Computed values

Crystal, System, Functional, Result
"scandium-doped HfO₂, monoclinic P21/c polymorph, 6.25% cation-site substitution, 1.56% of O sites vacant as compensation", "clamped to the polar phase's (001) plane at -2% biaxial strain, in its own lowest orientation, one quasi-random Hf30Sc2O63 cell", r2SCAN+rVV10, effective coordination number (ECN) of Sc 6.0; mean bond length around Sc 2.103 Å; effective coordination number (ECN) of Hf 6.6; mean bond length around Hf 2.104 Å; effective coordination number (ECN) of O 3.4; mean bond length around O 2.104 Å
non-polar orthorhombic (Pbcn) Hf0.5Zr0.5O2 with Sc on 6.25% of the cation sites and compensating vacancies on 1.56% of the O sites, "clamped to the polar phase's (001) plane at -2% biaxial strain, in its own lowest orientation, one quasi-random Hf15Zr15Sc2O63 cell", r2SCAN+rVV10, effective coordination number (ECN) of Sc 5.4; mean bond length around Sc 2.069 Å; effective coordination number (ECN) of Hf 5.7; mean bond length around Hf 2.068 Å; effective coordination number (ECN) of Zr 5.7; mean bond length around Zr 2.088 Å